At the r²SCAN level, AuNi3Sn3 (Cm, no. 8) shows an electronic density of states near the Fermi level (within about 0.2 eV) of 0.440 states/eV per atom.